Calculated properties

1. Cu (111)/SnO2 (100) (rutile structure) stack: r²SCAN+rVV10 equilibrium interfacial distance d_0 1.63 angstrom
2. cubic NbC (100)/ferroelectric orthorhombic ZrO2 (100) stack: r²SCAN+rVV10 minimum distance across the interface d_min 2.07 angstrom, interface dipole potential step ΔV -0.88 eV
3. In0.875Ga0.125As/Al0.6875Ga0.3125As0.1875Sb0.8125 on InAs(001): HSE06 with spin–orbit coupling E_c(Al0.6875Ga0.3125As0.1875Sb0.8125) - E_c(In0.875Ga0.125As) 1.328 eV, E_v(In0.875Ga0.125As) - E_v(Al0.6875Ga0.3125As0.1875Sb0.8125) -0.205 eV, calculated energy gap of In0.875Ga0.125As 0.256 eV, calculated energy gap of Al0.6875Ga0.3125As0.1875Sb0.8125 1.379 eV
4. cubic LaMg (111)/rocksaline MgMoN2 (0001) Schottky contact: r²SCAN+rVV10 with HSE06 band edges (remark: this method failed a lab check: a barrier's change between two metals on one substrate) n-type SBH 1.02 eV, p-type SBH 0.26 eV
5. Pt2Si on Si(001), with segregated Sb: r²SCAN with HSE06 band edges (remark: this method failed its lab check) n-type SBH 0.41 eV, p-type SBH 0.71 eV
6. η′-Cu6Sn5 (001)/tetragonal K2PdCl4 (201) stack: r²SCAN+rVV10 minimum distance across the interface d_min 2.28 angstrom, interface dipole potential step ΔV 0.10 eV
7. P6/mmm TiB2(10-12) on C2/m Lu2Si2O7(110): r²SCAN+rVV10 (remark: this method failed a lab check: work of separation) work of separation 1.79 J/m^2
8. BiSbTe3 in bilayer form: r²SCAN+rVV10 (remark: this method failed a lab check: work of separation) work of separation 0.31 J/m^2
9. Cu3Au (111)/C (001) (diamond structure) stack: r²SCAN+rVV10 equilibrium interfacial distance d_0 1.88 angstrom
10. Fm-3m SrF2(111) on Pm-3m NiAl(111): r²SCAN+rVV10 (remark: this method missed its lab check) out-of-plane static permittivity of the film's bulk crystal 6.49, bulk ε_∞,zz of the film material (z along the film normal) 2.18
11. cubic FeCo (110)/tetragonal ZnSnAs2 (110) Schottky contact: r²SCAN+rVV10 with HSE06 band edges (remark: this method failed a lab check: a barrier's change between two metals on one substrate) n-type SBH -0.07 eV, p-type SBH 0.71 eV
12. Ga (010)/MoC (10−10) (tungsten carbide structure) stack: r²SCAN+rVV10 work of separation 2.67 J/m^2, wetting angle 0 degrees, equilibrium interfacial distance d_0 1.72 angstrom
13. P-62m Yb3Si5(10-11) on I4/mmm SrO2(001): r²SCAN+rVV10 minimum distance across the interface d_min 1.63 angstrom, interface dipole potential step ΔV -0.24 eV
14. interfacial aluminum impurity on silicon lattice sites, PtSi(001) on Si(001), sheet concentration of 0.84×10¹⁴ atoms/cm²: HSE06 (remark: an idealized interface; the same calculation in r2SCAN failed its lab check) interfacial segregation energy (Si bulk reference) -2.23 eV, segregation energy from bulk PtSi 0.18 eV, partition energy in PtSi relative to Si -2.40 eV, change in n-type Schottky barrier height (doped − undoped) -0.15 eV
15. rock-salt PaN (110)/cubic CrN (100) stack: r²SCAN+rVV10 minimum distance across the interface d_min 2.26 angstrom, interface dipole potential step ΔV -0.89 eV
16. fluorite CaF2 (111)/phosphorene stack: r²SCAN+rVV10 (remark: this method missed its lab check) out-of-plane high-frequency dielectric constant of the film 2.21
17. rhombohedral Al6Ge5 (11-20)/cubic Si (111) stack: r²SCAN+rVV10 minimum distance across the interface d_min 2.37 angstrom
18. ML BiOCl on a WSi2 (110) electrode: r²SCAN+rVV10 (remark: the sheet didn't stay whole) unrelaxed work of adhesion 0.516 J/m^2, monolayer–substrate separation 2.846 angstrom, WF of the contact 4.317 eV, vacuum-level shift ΔE_vac upon sheet adsorption -0.085 eV
19. cubic AlP (110)/tetragonal AgAlS2 (110) stack, coincidence cell 2: HSE06 (remark: this method missed its lab check) E_v(AlP) - E_v(AgAlS2) 0.26 eV, E_c(AlP) - E_c(AgAlS2) -0.67 eV
20. Bi2Te3 on ZrS2: r²SCAN+rVV10 binding energy between the layers 13.67 meV/Å^2, interlayer distance d 3.466 angstrom, potential step due to the interface dipole -0.165 eV
21. Zr2Pd on AlGaAs2(001): r2SCAN specific interface energy γ_i -0.29 J/m^2
22. TaSi2 on Si(001), with segregated Ir: r²SCAN with HSE06 band edges (remark: this method failed its lab check) n-type SBH 0.65 eV, p-type SBH 0.47 eV
23. rhombohedral BaTiO3 (11-20)/orthorhombic InGaN2 (100) [wurtzite (11-20)] stack: r²SCAN+rVV10 work of separation 1.41 J/m^2, minimum distance across the interface d_min 1.89 angstrom
24. Pd5B2 on 3C-SiC(001): r2SCAN specific interface energy γ_i 1.30 J/m^2